DFT results

DFT-PBE gives ZnInAlO4 (Imma, #74) a formation energy of -2.0 eV/atom. DFT-PBEsol gives Ta3WMo3 (R3m, #160) (under -2.25% of biaxial strain in the (0001) plane) a lattice constant a of 4.400 Å and a lattice constant c of 19.94 Å. SevenNet-l3i5 (machine-learned potential) gives a neutral fluorine interstitial (F_{i}) in NaAuF4 (sodium tetrafluoroaurate) (I4/mcm, #140) (24-atom cell, from the pure elements) a formation energy of -0.1 eV. When ZrSSe (P-3m1) is measured, the band gap is 1.46 eV (single crystal, n-type, approximate). rSCAN predicts that an atomically thin sheet of ZrSSe (P3m1, #156) (1 layer) has a computed band gap of 1.0 eV.